{"formula": "non-crystalline In-Ga oxide of metal composition In:Ga = 1:1", "case": "Ga atom (with a share of the trapped electrons; neighbours O at 1.88, 1.95 and 1.99 Å; nearest metal Ga at 2.55 Å; 1.69 Å from the defect) at an O vacancy (charge 0; the missing O was bonded to 1 In and 2 Ga; nearest metals Ga at 1.5 Å, Ga at 1.7 Å, In at 2.3 Å, In at 3.5 Å and In at 3.6 Å)", "xc": "r2SCAN", "remark": "a learned potential made the glass", "gain of s electrons in the atom's sphere (relative to the same atom without the defect)": 0.10}
{"formula": "tetragonal P4mm KNbO3(001) ferroelectric capacitor with Pt(001) electrodes under short-circuit boundary conditions", "case": "16 cation planes thick, NbO2 bottom and KO top terminations, fcc Pt coherently strained to the film, atomically sharp monodomain model, upward polarization (toward the top interface)", "xc": "PBEsol with a finer k-mesh on r2SCAN+rVV10 geometries", "remark": "the same calculation in HSE06 missed its lab check; a band edge is near the Fermi level in r2SCAN+rVV10, so carriers may spill into the film", "electron barrier (interface that the polarization points away from) [eV]": 0.00, "electron barrier (interface that the polarization points toward) [eV]": -0.01, "hole barrier (interface that the polarization points away from) [eV]": 1.55, "hole barrier (interface that the polarization points toward) [eV]": 1.56}
{"formula": "reaction Al(hfac)Cl2* → Al(hfac)Cl* + Cl* on Al/Cu-terminated η2-CuAl(001) (axes b < c < a)", "case": "hfac: hexafluoroacetylacetonate", "xc": "harmonic transition-state theory on RPBE//rev-vdW-DF2", "log10 of the forward rate constant in s⁻¹ (200 °C)": 12.0, "log10 of the forward rate constant in s⁻¹ (300 °C)": 12.1, "log10 of the forward rate constant in s⁻¹ (400 °C)": 12.2, "log10 of the backward rate constant in s⁻¹ (300 °C, per site at unit coverages)": 7.8, "log10 of the reaction probability per collision from the gas (300 °C)": 0.0}
{"formula": "SiF2CH3* → SiFCH3* + F* on the Si-terminated Mo5Si3(110) surface", "xc": "rev-vdW-DF2", "Si-F distance in the transition state (breaking bond) [Å]": 2.04, "magnitude of the transition state's imaginary frequency (rigid slab) [cm-1]": 13, "net Bader charge on the adsorbate in the transition state [e]": -0.57, "zero-point correction to the forward barrier [eV]": -0.02}
{"formula": "gas-phase abstraction SiH(N(CH3)2)3 + CH3 → SiH(N(CH2)(CH3))(N(CH3)2)2 + CH4", "xc": "transition-state theory with Eckart tunneling on ωB97M-V//ωB97X-D3(BJ)", "log10 of the rate constant in cm³ molecule⁻¹ s⁻¹ (100 °C, high-pressure limit)": -17.6, "log10 of the rate constant in cm³ molecule⁻¹ s⁻¹ (200 °C, high-pressure limit)": -16.7, "log10 of the rate constant in cm³ molecule⁻¹ s⁻¹ (300 °C, high-pressure limit)": -16.1, "log10 of the rate constant in cm³ molecule⁻¹ s⁻¹ (400 °C, high-pressure limit)": -15.6}
{"formula": "MoO2(acac)2 adsorbed on Mo(110) precovered with 4.6 NH per nm²", "case": "1.75 nm² cell, acac: acetylacetonate", "xc": "optB88-vdW//rev-vdW-DF2", "remark": "the same calculation in rev-vdW-DF2 missed its lab check on clean surfaces; an adsorbed state may be short-lived", "change in adsorption energy from the clean surface (positive if weaker) [eV]": 0.46}
{"formula": "β-Si3N4", "sg": "P63/m", "case": "Bi on Si's site, charge 0, spin 1/2, about Cs symmetry, nucleus: Si with 4 N at 1.71 to 1.73 Å, 4.22 Å from the atom with the most spin, mean of 2 alike", "xc": "HSE06", "remark": "this charge is never the stable one; the isotropic part lacks core polarization", "isotropic ²⁹Si hyperfine coupling a [MHz]": -6.21, "axial ²⁹Si hyperfine coupling b (A∥ = a + 2b) [MHz]": -0.45}
{"formula": "θ-aluminum(III) oxide", "case": "complex formed by a missing aluminum atom and a hydrogen interstitial defect (v_Al–H_i), charge -1, Cs symmetry, atom: the defect's H, with 1 O as neighbours", "xc": "r2SCAN", "on-site force constant (stiffest axis, with all other atoms held) [eV/Å²]": 46.2, "on-site force constant (middle axis, with all other atoms held) [eV/Å²]": 2.92, "on-site force constant (softest axis, with all other atoms held) [eV/Å²]": 1.66, "harmonic zero-point energy with H less that with D [meV]": 89}
{"formula": "non-crystalline Ga-Zn oxide of metal composition Ga:Zn = 1:2", "case": "O atom (bonded to 1 Ga and 3 Zn at 1.88 to 2.42 Å), pristine structure from quench run 7", "xc": "r2SCAN", "remark": "such values missed their lab check; a learned potential made the glass; the sign means little, as η is near 1", "quadrupole coupling C_Q of ¹⁷O [MHz]": 3.85, "field-gradient asymmetry η": 0.95}
{"formula": "uncoated RuAl(110) substrate", "case": "ordered monolayer of the carboxylic acid C12H22O2 (R-COOH → RCOO* + ½ H2, R = undec-10-enyl), surface density 3.99 molecules per nm², 1 in each cell", "xc": "rev-vdW-DF2", "remark": "this kind of calculation missed its lab check; r2SCAN+rVV10's magnetism here may be an artefact; such changes were mostly too negative", "change in work function on coating [eV]": -1.16}
{"formula": "non-crystalline In-Zn oxide of metal composition In:Zn = 1:5", "case": "O atom (neighbours Zn at 1.94 Å (which has 4 O), Zn at 1.95 Å (4 O), Zn at 2.02 Å (4 O), In at 2.23 Å (6 O); 3.99 Å from the defect) at an O vacancy (charge 0; the missing O was bonded to 2 In and 2 Zn; nearest metals In at 1.2 Å, Zn at 2.0 Å, In at 2.5 Å, Zn at 2.7 Å and Zn at 3.6 Å)", "xc": "HSE06 ΔSCF on r2SCAN geometries", "remark": "not checked against measurements; a learned potential made the glass", "core-level O 1s binding-energy shift (relative to its element's mean in the defect-free film) [eV]": -0.21}
{"formula": "ordered Hf0.5Zr0.5O2", "sg": "Pc", "case": "complex formed by tantalum incorporated on the hafnium sublattice and an oxygen interstitial (Ta_Hf–O_i), alloy with ordered site occupancies, energetically preferred defect structure taken separately for each charge", "xc": "HSE06", "remark": "not checked against measurements", "change in formation energy at a hydrostatic volume change of -1.5% (charge -1, Fermi level at the valence band top) [meV]": 35, "change in formation energy at a hydrostatic volume change of +1.5% (charge -1, Fermi level at the valence band top) [meV]": -44, "change in formation energy at +2% biaxial strain in the (001) plane (charge -1, Fermi level at the valence band top) [meV]": 70, "change in formation energy at -1% strain under uniaxial stress along [100] (charge -1, Fermi level at the valence band top) [meV]": -54, "change in formation energy at +1% strain under uniaxial stress along [100] (charge -1, Fermi level at the valence band top) [meV]": 37}
{"formula": "amorphous phase of Ta2O5", "case": "reaction Ta-O + H2S → Ta-SH + H-O of one molecule with one Ta-O bond, a single typical 1.9 Å bond between the attacked Ta (bound to 6 O) and the leaving O (bound to 2 Ta, bond angle 141°)", "xc": "PBE0-D3(BJ) on r2SCAN+rVV10 geometries", "remark": "the same calculation in r2SCAN+rVV10 missed its lab check on reaction energies; a learned potential made the glass; other bonds change too; the search is unsure in glasses with a metal; the attacked bond doesn't fully break", "reaction energy (from the free gas and the empty glass, negative if favourable) [eV]": 1.50}
{"formula": "amorphous In-Ga-Zn-O (In:Ga:Zn = 5:1:6)", "case": "Zn atom (neighbours O at 1.92, 1.97, 1.97 and 2.04 Å; nearest metal Zn at 2.67 Å; 3.81 Å from the defect) at interstitial H (charge +1; as a hydroxyl; nearest metals Ga at 2.4 Å, In at 2.6 Å, Zn at 2.9 Å, In at 3.1 Å and In at 3.2 Å)", "xc": "r2SCAN", "remark": "not checked against measurements; a learned potential made the glass; without the cell's charged background, about 0.2 eV higher per unit of positive charge; with the core hole its sign may differ", "initial-state Zn 1s binding-energy shift (relative to its element's mean in the defect-free film) [eV]": 0.01, "initial-state Zn 1s binding-energy shift (relative to the same atom without the defect) [eV]": 0.27}
{"formula": "Ba/Ta co-substituted Pca2₁ Hf0.5Zr0.5O2 (Ba on 6.25% of cation sites, Ta on 12.5% of cation sites)", "case": "stress-free, one SQS (Hf13Zr13Ta4Ba2O64), homogeneous switching, polar layers become spacers and spacers become polar", "xc": "r2SCAN+rVV10", "remark": "not checked against measurements; another path to the same state is lower", "switching barrier [meV per formula unit]": 63.9}
{"formula": "Si(100)-(2×1) slab with one NH2 at the same end of every dimer in a row and one H at the opposite end", "case": "S atom (in F4S, which has no bond to the surface; bonded to 4 F) of reacted SF6 (split into F4S (with no bond to the surface) and 2 × F (on Si)), surface coverage 0.85 nm⁻²", "xc": "r2SCAN on r2SCAN+rVV10 geometries", "remark": "other products may be lower; less sure, as electrons probably drifted into a level that the hole pulls down; a charge-transfer final state, so the main line may lie higher", "Bader charge of S (with the core hole, counting its charge) [e]": 2.08, "adsorbate's gain of Bader electrons with the core hole (which overstates the charge transfer)": 0.45}
{"formula": "HfO2 (hafnium(IV) oxide)", "sg": "Pca21", "case": "complex formed by lanthanum incorporated on the hafnium sublattice and yttrium incorporated on the hafnium sublattice (La_Hf–Y_Hf), charge -1, spin 1/2, about C1 symmetry, nucleus: Hf with 7 O at 2.04 to 2.25 Å, 4.07 Å from the atom with the most spin", "xc": "HSE06", "remark": "this charge is never the stable one; the electron may be partly the host's own; the isotropic part lacks core polarization", "principal ¹⁷⁷Hf hyperfine value (smallest in size) [MHz]": 10.7, "principal ¹⁷⁷Hf hyperfine value (middle in size) [MHz]": 10.9, "principal ¹⁷⁷Hf hyperfine value (largest in size) [MHz]": 24.9}
{"formula": "non-crystalline In-Ga oxide of metal composition In:Ga = 1:2", "case": "Ga atom (with a share of the trapped electrons; neighbours O at 1.84 and 2.07 Å; nearest metal In at 2.75 Å; 0.8 Å from the defect) at an O vacancy with one H 2.7 Å away (charge -1; as H on metal; the missing O was bonded to 1 In and 2 Ga; the metals nearest to the vacant site are Ga at 0.8 Å, In at 2.3 Å, Ga at 2.8 Å, Ga at 3.2 Å and Ga at 3.5 Å)", "xc": "r2SCAN", "remark": "such values missed their lab check; a learned potential made the glass; metals trap two of the electrons, and in HSE06 such forms are almost never as stable as charge +1; the sign means little, as η is near 1", "quadrupole coupling C_Q of ⁷¹Ga [MHz]": -43.7, "field-gradient asymmetry η": 0.95}
{"formula": "interface model of monoclinic HfO2(001) on a-SiO2", "case": "Hf atom (bonded to 5 O at 1.95 to 2.12 Å; 2.1 Å from the defect's centre; 1.7 Å into the monoclinic HfO2 from the interface) at an O vacancy (charge +2; 3.5 Å into the monoclinic HfO2 from the interface) in a stack", "xc": "PBEsol ΔSCF on HSE06 geometries", "remark": "atoms' shifts narrowly missed their lab check; one small model of the interface; atoms move off their sites; the defect has rebonded away from its first site; the frozen core made Hf's shifts 21% too large in test molecules", "core-level Hf 4f binding-energy shift (relative to the same atom without the defect) [eV]": 1.32, "initial-state part of the Hf 4f shift (relative to the same atom without the defect) [eV]": 1.41, "final-state (screening) part of the Hf 4f shift (relative to the same atom without the defect) [eV]": -0.09}
{"formula": "S-doped 3C-SiC (F-43m, 7.6×10²⁰ cm⁻³, 1.56% of Si sites substituted)", "case": "neutral dopants in a periodic supercell, lattice constants fixed at the undoped r2SCAN values, -43m site symmetry, without SOC", "xc": "LAK on r2SCAN geometries", "remark": "not checked against measurements; another form is close in energy, and other methods may prefer it", "Fermi level above the conduction band edge (undoped host with as many electrons in jellium) [eV]": 0.631}
{"formula": "non-crystalline In-Zn oxide of metal composition In:Zn = 2:1", "case": "Zn atom (bonded to 4 O; 3.90 Å from the defect) at an O vacancy holding two H (charge 0; as two H on metals; the missing O was bonded to 4 In; nearest metals In at 1.7 Å, In at 2.4 Å, In at 2.4 Å, In at 2.8 Å and Zn at 3.7 Å)", "xc": "LAK on r2SCAN geometries", "remark": "such values missed their lab check; a learned potential made the glass; includes a lasting rearrangement of the glass", "quadrupole coupling C_Q of ⁶⁷Zn [MHz]": -14.3}
{"formula": "scission of the In-O bond of In(OH)2(H2O)-OGa(OH)2(H2O) by HCl in aqueous medium, with In(OH)2(H2O)-OGa(OH)2(H2O) a cluster model of an oxide of In, Ga, Zn or Sn such as IGZO or ITO", "case": "microsolvated by 3 additional H2O, c(preassociated etchant) = 1 mol/L, entering ligand first adds to the metal center", "xc": "PBE0-D3(BJ)/SMD//B3LYP-D4", "remark": "this method missed its lab check; the change with temperature is unreliable; the metal has fewer neighbors than in many solids, so may react far more easily than its film; the metal may hold too few waters; ωB97M-V's barriers on metals are below measured ones; forms with a further bridge, which can be much lower, were left out", "log10 of the Eyring rate per bond in s⁻¹ (80 °C, 1 mol/L of preassociated etchant)": 8.2}
{"formula": "an O vacancy near the interface of amorphous ZrO2 on amorphous Al2O3", "case": "4.1 Å into the amorphous Al2O3 from interface 1, at a site bonded to 3 Al", "xc": "HSE06", "remark": "one site in one model; a nearby site is lower; a lower state of another sort isn't counted; includes a wider rearrangement of the stack; not converged with the cell's size; a lower structure may be missing; this method missed its lab check; includes rebonding", "vertical level above valence band of amorphous ZrO2 (charge +1 to +2) [eV]": 2.31, "relaxation energy after the vertical transition (charge +1 to +2) [eV]": 1.87, "mass-weighted displacement ΔQ between the charge states (+2/+1) [amu^½ Å]": 21.5}
{"formula": "amorphous Ga-Zn oxide (Ga:Zn = 2:1)", "case": "O atom (bonded to 3 Ga; 3.64 Å from the defect) (the higher in coupling of 2 such) at interstitial H (charge +1; as a hydroxyl; nearest metals Ga at 2.3 Å, Ga at 2.4 Å, Ga at 2.6 Å, Ga at 3.3 Å and Ga at 3.3 Å)", "xc": "HSE06 on r2SCAN geometries", "remark": "such values missed their lab check; a learned potential made the glass", "quadrupole coupling C_Q of ¹⁷O [MHz]": 5.09}